Calculated properties

Task: estimate the r²SCAN+SOC result for Fe1 Si1 in Pm-3m (remark: doubtful: the average over energy may be far from the value at the Fermi level itself, and can even change the other way).
Answer: density of states within about 0.4 eV of the Fermi level 0.459 states/eV per atom